compound & case & method & remark & result \\
\hline
reaction TaBr* → Ta* + Br* on Si-terminated TaSi2(10-12) precovered with 3.9 Cl per nm² & 1.53 nm² cell & RPBE//rev-vdW-DF2 & only an estimate, as no saddle converged & ΔETS relative to the clean surface (gas-phase reference for both) 0.73 eV \\
first intermediate in the aqueous cleavage of the Ge-O bond of Ge(OH)3-OSiH3 (a cluster model of SiGe's oxide) by water & 2 further explicit waters, in pure water, associative path; at this point: adduct & ωB97M-V/SMD//B3LYP-D4 & - & Wiberg index of the scissile Ge–O bond to the leaving group 0.62; IAO charge on the central Ge atom 1.74 e; IAO charge on the leaving O -1.01 e \\
tetragonal perovskite BaO3Ti & Mo-for-Ba substitution & r2SCAN with HSE06 band edges & the perfect host is probably unstable at 0 K; a lower state may be missing; a further charge may be stable & lowest stable defect charge state 0.00 e \\
reaction N2H4* → 2 NH2* on Rh(211) precovered with 1.7 hfac per nm² & 1.78 nm² cell, hfac: hexafluoroacetylacetonate & harmonic transition-state theory on RPBE//rev-vdW-DF2 & the layer has a lower arrangement that the search missed; the search may have missed a lower arrangement of the layer & log10(k_rev/s⁻¹) at 300 °C, per site at unit coverages -7.8 \\